We ran GGA-PBEsol on Sc6In2N (Fm-3m) and found that its electronic DOS in a window of about ±0.4 eV centered on the Fermi energy is 0.874 states/eV per atom. When Mg_Zn in Al2CaPtZn (I4mm, No. 107) (1 out of 9) is calculated with r²SCAN, the electronic DOS in a window of about ±0.4 eV centered on the Fermi energy is 0.462 states/eV per atom. We ran TM on neutral B_i in Ag4AuIn7 (Amm2, No. 38) (supercell of 24 atoms) and found that its electronic DOS in a window of about ±0.4 eV centered on the Fermi energy is 0.353 states/eV per atom. When a neutral Te vacancy (site 2 of 10) in Ta4WTe10 (Cm) (45-atom cell) is calculated with r²SCAN+rVV10, the electronic DOS in a window of about ±0.4 eV centered on the Fermi energy is 0.506 states/eV per atom.